Simulation summary

## Ti8N5 [C2/m, no. 12], neutral missing nitrogen atom, N-rich growth conditions
DFT (r2SCAN) results
formation energy E_f: 4.33 eV

## AgGe2Te3 [Immm, no. 71], neutral missing germanium atom, Ge-rich growth conditions
r2SCAN+rVV10 results
formation energy E_f: 0.41 eV